{"compound": "zinc-blende SiC", "system": "silicon vacancy, spin-polarized, total moment 2 μB at charge state 0 and 3 μB at charge state -1, not the lowest-energy structure but a metastable one at charge state 0", "method": "HISS", "remark": "may be a broken-symmetry spin state; this method missed its lab check", "(0/-) defect level above the top of the valence band [eV]": 1.82, "(0/-) defect level below the bottom of the conduction band [eV]": 0.94}